Computed values

[PBEsol] Rb₂CaZn₂Se₄ [C2/m, No. 12], neutral zinc self-interstitial, 36-atom cell, chemical potentials of the pure elements: ΔEf = 1.91 eV